the gas-phase dissociative electron attachment e⁻ + PCl2(OtBu) → PCl(OtBu) + Cl⁻ was studied in B2GP-PLYP-D3(BJ)//ωB97X-D3(BJ) (remark: not checked against measurements), where its thermochemical onset at 0 K equals -0.12 eV.
the dissociative attachment process e + CF2BrCF2Br → F⁻ + CF2BrCFBr in the gas phase (parent molecule: 1,2-dibromotetrafluoroethane) was studied in PBE0-D3(BJ)//ωB97X-D3(BJ) (remark: not checked against measurements), where its thermochemical onset at 0 K equals 1.48 eV.